First-principles data

Crystal & Theory & Remark & Thermochemical threshold energy at 0 K [eV] \\
\hline
gas-phase dissociative ionization e⁻ + SnCl2(OtBu) → SnCl2 + OtBu⁺ (rearranged) + 2 e⁻ & r2SCAN-D4//ωB97X-D3(BJ) & not checked against measurements & 7.38 \\